Calculated properties

Formula & Space group & Case & Method & ΔV/V [%] \\
\hline
SnCd$_{4}$S$_{5}$ & #139 & at a pressure of 0.5 GPa & r2SCAN & -0.660 \\
magnesium sulfide (MgS) & #136 & at a pressure of 4 GPa & r2SCAN & -6.656 \\
ZnBeGe$_{2}$N$_{4}$ & #82 & at a pressure of 3 GPa & r2SCAN & -1.470 \\
AlBNP & P3m1 & at 20 GPa & r2SCAN & -8.968 \\